Si hopping along O-Si⁴⁺-O at a Si(001)/SiO2 interface, model B (around 1: Si-O-Si 123° and 150°) at -0.1% strain was studied in DFT-HSE06, where its defect formation energy relative to the atom in c-Si equals 4.01 eV, its ΔE of the hop equals -1.20 eV and its E_mig equals 0.116 eV.
a single P hop via Si⁰-Si²⁺-O (Si(111)/SiO₂ interface, model A, entry no. 20, r(Si-Si) = 2.39 Å, θ(Si-O-Si) = 135°, strain ε = -7.0%) was studied in PET-MAD (a learned potential), where its defect formation energy relative to the atom in c-Si equals 2.18 eV and its ΔE of the hop equals 1.44 eV.
Sb hopping along Si⁰-Si³⁺-O at a Si(111)/SiO2 interface, model A (entry 30: Si-Si 2.39 Å, Si-O-Si 136°) was studied in PET-MAD (a learned potential), where its defect formation energy relative to the atom in c-Si equals 2.59 eV and its ΔE of the hop equals 1.04 eV.
Within HSE06 (VASP, on relaxed structures, arrangements: 3), Si diffusion across the Si³⁺-O-Si⁴⁺ bridge with its Si³⁺ replaced by C at the SiO₂/Si(001) interface (model A, site 5, Si-O-Si bond angle 134°, strain -1.6%) is found to have a defect formation energy relative to the atom in c-Si of 2.04 eV and a ΔE of the hop of 1.26 eV.
an elementary hydrogen diffusion step via As–Si⁴⁺–CH₂ around site 31 of the amorphous SiO₂ network (model E, substitutional As and CH₂ at O positions, 120° and 120° Si–O–Si angles) was studied in PET-MAD (a learned potential), where its defect formation energy relative to the atom in c-Si equals -1.97 eV and its E_mig equals 2.40 eV.
Ge hopping along Si¹⁺-O-Si³⁺ at a Si(110)/SiO2 interface, model D (across 25: Si-O-Si 152°) was studied in PET-MAD (a learned potential), where its defect formation energy relative to the atom in c-Si equals 2.92 eV and its E_mig equals 1.54 eV.
the Na jump between two O neighbors of substitutional Sb (replacing Si⁴⁺) in model D of amorphous SiO₂ (site 17, Si-O-Si bond angles of 116° and 177°) was studied in PET-MAD (a learned potential), where its defect formation energy relative to the atom in c-Si equals -5.30 eV and its ΔE of the hop equals 0.124 eV.
Within r2SCAN (CP2K, relaxed, mesh: 1), Ar hopping along O-Si⁴⁺-O in large amorphous SiO2, model A (around 18: Si-O-Si 121° and 139°) is found to have a defect formation energy relative to the atom in c-Si of -6.74 eV and a ΔE of the hop of -0.149 eV.
Si hopping along Sn(for Si²⁺)-O-Si⁴⁺ at a Si(001)/SiO2 interface, model A (across 17: Si-O-Si 144°) was studied in DFT-HSE06, where its defect formation energy relative to the atom in c-Si equals 1.57 eV and its ΔE of the hop equals 1.78 eV.
the P jump between two O neighbors of substitutional Ge (replacing Si⁴⁺) in model D of amorphous SiO₂ (site 1, Si-O-Si bond angles of 112° and 124°) was studied in PET-MAD (a learned potential), where its defect formation energy relative to the atom in c-Si equals 2.71 eV and its E_mig equals 0.158 eV.
Within PET-MAD (a learned potential), the Sb jump along O-Pb-O, with Pb replacing Si⁴⁺, in glassy SiO₂ (model A, around site 53, ∠Si-O-Si = 132° and 145°) is found to have a defect formation energy relative to the atom in c-Si of -0.663 eV and a ΔE of the hop of 1.01 eV.
H hopping along GeH(for O)-Si⁴⁺-O in amorphous SiO2, model E (around 120: Si-O-Si 150° and 153°) was studied in PET-MAD (a learned potential), where its defect formation energy relative to the atom in c-Si equals -1.80 eV and its E_mig equals 1.83 eV.